[r²SCAN] Ba2SrNp3N8 in R3m, No. 160: EFG tensor eigenvalue V_zz for Sr = 9.24 ×10²¹ V/m², Sr quadrupolar asymmetry parameter η_Q = 0.00, magnitude of C_Q(Sr) = 68.2 MHz, maximum strontium nuclear quadrupole resonance (NQR) frequency = 11.4 MHz
[r²SCAN] ScPd6Bi in P4/mmm: EFG tensor eigenvalue V_zz for Sc = 0.45 ×10²¹ V/m², Sc quadrupolar asymmetry parameter η_Q = 0.00, magnitude of C_Q(Sc) = 2.40 MHz, maximum scandium nuclear quadrupole resonance (NQR) frequency = 0.514 MHz, EFG tensor eigenvalue V_zz for Bi = 7.67 ×10²¹ V/m², Bi quadrupolar asymmetry parameter η_Q = 0.00
[r²SCAN+rVV10] stannic chloride (SnCl4) in P21/c, No. 14: stiffness matrix element C44 = 5.6 GPa, stiffness matrix element C55 = 6.5 GPa, stiffness matrix element C66 = 5.3 GPa, stiffness matrix element C15 = 1.1 GPa, stiffness matrix element C25 = -0.6 GPa, stiffness matrix element C35 = 1.0 GPa
[HSE] manganese gallium oxide (MnGa2O4) in I-4, No. 82: size of the largest magnetic moment inside any manganese atomic sphere = 4.12 Bohr magnetons [measured: MnGa2O4 (cubic, Fd-3m): ordered moment 3.6 μB (for Mn, 4.2 K)]
[r²SCAN] Ca6AgZn in I4/mmm, No. 139: real permittivity ε′ at 633 nm = -9.3, ε″(633 nm) = 4.1
[r²SCAN] Sc2MgO in R3m, No. 160: volume per atom = 17.4 Å³/atom
[r²SCAN+rVV10] Sr2PbTe3 in Immm, No. 71: n-type DOS effective mass = 1.0 m_0, effective density of states at the conduction band edge at 300 K = 2.5e+19 cm^-3, ΔE to next CB = 1.17 eV, hole effective mass m_h* = 0.28 m_0, density of states effective mass of holes = 2.5 m_0, effective density of states for holes at T = 300 K = 9.6e+19 cm^-3
[r²SCAN] Y4ZnC2Bi in P-6m2, No. 187: logarithmic derivative of the magnetic moment with respect to volume = 0.28, bulk modulus = 77.1 GPa
[r²SCAN+rVV10] PbCm2Br2 in P-3m1: energy above the ground-state hull = 53 meV/atom, E_coh = 4.18 eV per atom, mass density = 8.68 g cm⁻³, total magnetic moment = 0.00 μB per formula unit, formation enthalpy with spin-orbit coupling = -1.303 eV per atom
[r²SCAN] CuZnGaSe3 in Cm: stiffness matrix element C44 = 37.3 GPa, stiffness matrix element C55 = 32.3 GPa, stiffness matrix element C66 = 23.3 GPa, stiffness matrix element C15 = -3.0 GPa, stiffness matrix element C25 = -9.0 GPa, stiffness matrix element C35 = 13.6 GPa
[r²SCAN] SrPd2InSn in P21/m, No. 11: intraband plasma frequency = 4.69 eV, RMS Fermi velocity = 5.99 ×10⁵ m/s, λ × ρ_0 = 14.5 ×10⁻¹⁶ Ω m², lowest plasma frequency ω_p = 4.05 eV, largest intraband plasma frequency = 5.09 eV, electrical resistivity times electron mean free path (ρ·λ) for transport along the best axis = 11.9 ×10⁻¹⁶ Ω m²
[r²SCAN] Zr3Al in Pmmn: imaginary part of the interband dielectric function at 3 eV = 17, imaginary part of the interband dielectric function at 5 eV = 7.1
[r²SCAN+rVV10 shifted to the HSE06 gap] TmOI in P4/nmm: long-wavelength index of refraction = 2.14, optical dielectric constant = 4.57, refractive index at a wavelength of 589 nm = 2.20, birefringence in the long-wavelength limit = 0.129, double refraction for 589 nm light = 0.146, Abbe number = 27
[r²SCAN] TaCoRuIn in F-43m: average Bader volume of Ta = 14.2 Å³, average Bader volume of Co = 13.3 Å³, average Bader volume of Ru = 18.6 Å³, average Bader volume of In = 15.1 Å³
[r²SCAN] ScS in P63/mmc: NN Sc–S separation = 2.63 Å
[r²SCAN+U] Mn2GaCr3O8 in R-3m, No. 166: bulk modulus B = 187 GPa